First-principles data

PBEsol predicts that BiTeSe [#12] has a mean distance from Bi to its 6 nearest neighbours of 3.004 Å. r2SCAN gives GeScBiS$_2$Te$_2$ [#44] (3:3 superlattice) a mean distance from Bi to its 6 nearest neighbours of 2.970 Å. HSE06 predicts that BiBa$_2$SbO$_6$ [#8] (2:2 superlattice) has a mean distance from Bi to its 6 nearest neighbours of 2.317 Å and a mean distance from Sb to its 6 nearest neighbours of 2.034 Å. PBEsol predicts that BiKSTe [#11] has a mean distance from Bi to its 6 nearest neighbours of 2.989 Å.